Compound, Space group, System, Functional, Work function [eV]
CoRhSi(112) slab, "Pnma, No. 62", -, r²SCAN, 4.74
HfTaCo2(111) slab, "Fm-3m, No. 225", -, r²SCAN, 3.14
TiW2Fe, Fm-3m, (221) surface, r²SCAN, 4.05
MgCoNi(013) slab, "Imma, No. 74", -, r²SCAN, 4.03
Fe5Ga2Al(100) slab, "I4/mmm, No. 139", -, r²SCAN, 4.70
Co2FeAl(110) slab, "P4/mmm, No. 123", -, r²SCAN, 4.75
Y2Rh3AuHg2(112) slab, "Pmmm, No. 47", -, r2SCAN+rVV10, 4.29
YAlB4(201) slab, "Cmmm, No. 65", -, r²SCAN, 3.96
YCoSi2(131) slab, "Cmcm, No. 63", ISPIN = 1, r²SCAN, 4.04
SnGeTe3, P-31m, (10-13) surface, r2SCAN+rVV10, 5.01
W2Be2C3(0001) slab, "P6_3/mmc, No. 194", -, r²SCAN, 3.60
CrTh2N3(001) slab, "Immm, No. 71", -, r²SCAN, 1.97
La2NiN2(110) slab, "I4/mmm, No. 139", ISPIN = 1, r²SCAN, 2.48
Re2FeB, P63/mmc, (10-10) surface, r²SCAN, 4.90
Ti6FeC7, R-3, (3-2-12) surface, r²SCAN, 4.40
Cr5PdGa6(100) slab, "Immm, No. 71", -, r²SCAN, 4.50